Computed values

Crystal, Symmetry, Method, Result
Ag(C5H5N)(SCN), "P212121, #19", G₀W₀@r2SCAN, computed Eg (G0W0) 4.71 eV
Sn2Cu2Ca (1 0 0) surface, "P4/nmm, #129", r2SCAN, specific surface energy 0.8 J m-2